A Se-on-O substitution (SeO) in baddeleyite (ZrO₂) (charge +2, on the O site with 3 Zr at 2.05 to 2.16 Å, atom: Se with 2 O at 1.92 to 2.28 Å and 6 Zr at 2.52 to 3.52 Å, part of the defect) was studied in r2SCAN, where its ground-state partial charge on selenium from Bader analysis equals -0.07 e.